Computed values

Pt3 Se10 Sn1 Zr1 (P3m1, no. 156), external pressure of 1.5 GPa by r2SCAN+D3(BJ) -> change in volume -3.938 %
C5P4 (R3c), at 0.5 GPa by r2SCAN+D3(BJ) -> change in volume -6.011 %
Au1 Ni2 Pt3 (P4/mmm, no. 123), external pressure of 2.5 GPa by DFT (PBEsol) -> change in volume -1.009 %
Ca2 Ga1 In1 N2 (P4mm, no. 99), external pressure of 3 GPa by r2SCAN meta-GGA -> change in volume -3.422 %
Ga7 In1 S2 Se6 (P3m1, no. 156), external pressure of 0.5 GPa by r2SCAN+D3(BJ) -> change in volume -1.736 %
MgAs2 (I4122), at 1 GPa by r2SCAN meta-GGA -> change in volume -2.226 %
Mg1 S1 Se1 Zn1 (R3m, no. 160), external pressure of 0.5 GPa by r2SCAN meta-GGA -> change in volume -0.794 %
rutile-type ZrO2 (P42/mnm, no. 136), external pressure of 8 GPa by r2SCAN meta-GGA -> change in volume -3.472 %
NiAs-type IrSn, external pressure of 1.5 GPa by r2SCAN meta-GGA -> change in volume -0.863 %
rhombohedral Bi2Te3 (R-3m, no. 166), external pressure of 3 GPa by r2SCAN+D3(BJ) -> change in volume -7.388 %
C5 Nb1 Si3 Ta1 (P3m1, no. 156), external pressure of 1.5 GPa by r2SCAN meta-GGA -> change in volume -0.714 %
Nb2Ru (P-3m1), at 8 GPa by r2SCAN meta-GGA -> change in volume -3.228 %
AlBP2 (R3m), at 8 GPa by r2SCAN meta-GGA -> change in volume -6.278 %
B2 Ge1 Mg1 N4 (I-42m, no. 121), external pressure of 4 GPa by r2SCAN meta-GGA -> change in volume -1.541 %
Be1 O4 Zn3 (I-42m, no. 121), external pressure of 5 GPa by HSE06 hybrid DFT -> change in volume -2.866 %
Ca8 Ge1 P2 Sn1 (I4/mmm, no. 139), external pressure of 3 GPa by r2SCAN meta-GGA -> change in volume -6.206 %
HfSnPtSe6 (R3), at 3 GPa by r2SCAN+D3(BJ) -> change in volume -7.698 %
Sn2Ge3S2Se3 (R3m), at 1 GPa by r2SCAN meta-GGA -> change in volume -3.748 %
Ga3 P1 Sb2 (I-4m2, no. 119), external pressure of 1.5 GPa by r2SCAN meta-GGA -> change in volume -2.276 %
Al2 Ga5 P3 Sb4 (R3m, no. 160), external pressure of 1.5 GPa by r2SCAN meta-GGA -> change in volume -2.204 %
wurtzite GaP (P63mc), at 1 GPa by r2SCAN meta-GGA -> change in volume -1.110 %
Ga4 Se3 Te3 (P1, no. 1), external pressure of 8 GPa by r2SCAN meta-GGA -> change in volume -16.01 %
YHBrI (P63mc), at 1 GPa by HSE06+D3 -> change in volume -4.865 %
Ag1 Ca1 Cu1 Si2 (I-4m2, no. 119), external pressure of 6 GPa by r2SCAN meta-GGA -> change in volume -5.624 %
2H-WSe2 (P63/mmc, no. 194), external pressure of 0.5 GPa by r2SCAN+D3(BJ) -> change in volume -1.122 %
wurtzite CdSe, external pressure of 0.5 GPa by r2SCAN meta-GGA -> change in volume -0.939 %
delafossite AgAlO2 (R-3m, no. 166), external pressure of 12 GPa by r2SCAN meta-GGA -> change in volume -5.894 %
Pd1 Pt1 Si4 (P4/mmm, no. 123), external pressure of 5 GPa by r2SCAN meta-GGA -> change in volume -2.992 %
Ag1 Au2 Zn1 (P4/mmm, no. 123), external pressure of 12 GPa by r2SCAN meta-GGA -> change in volume -7.199 %
O3 S1 Zn4 (I-42m, no. 121), external pressure of 4 GPa by r2SCAN meta-GGA -> change in volume -2.924 %
Ga1 N1 Ti2 (R-3m, no. 166), external pressure of 10 GPa by r2SCAN meta-GGA -> change in volume -5.168 %
Ag1 V1 Zr1 (P4/nmm, no. 129), external pressure of 7.5 GPa by r2SCAN meta-GGA -> change in volume -5.504 %